DFT results

H12 Mg1 O9 Te1 (#146); MACE-MPA-0 (machine-learned potential); bulk modulus 28 GPa
double perovskite Ba2MnWO6; PBEsol (remark: not the ground state); bulk modulus 122 GPa
Ga2 In1 Mg3 Pd2 Ru1 (#38); PET-MAD-S 1.6 (machine-learned potential); bulk modulus 92 GPa
CdZn2HgS4 (I-4); PET-MAD-S 1.6 (machine-learned potential); bulk modulus 66 GPa
InS (P-3m1); LDA; bulk modulus 35 GPa
As2 Co5 Sn1 (#71); MACE-MPA-0 (machine-learned potential); bulk modulus 156 GPa
Ge1 O4 Zr1 (#47); SevenNet-0 (machine-learned potential); bulk modulus 192 GPa [experiment: Ge1 O4 Zr1 (I41/a): bulk modulus = 238 GPa]
Ag1 Ga2 La1 Mg1 (#119); PET-MAD-S 1.6 (machine-learned potential); bulk modulus 67 GPa
Ta2RhNi8 (C2/m); MACE-MPA-0 (machine-learned potential); bulk modulus 218 GPa
AlGaV2O8 (P-1); PET-OMAD-S (machine-learned potential); bulk modulus 157 GPa
Au1 Ni3 (#194); r2SCAN; bulk modulus 185 GPa
Ag3 Au1 In8 (#72); PET-MAD-S 1.6 (machine-learned potential); bulk modulus 55 GPa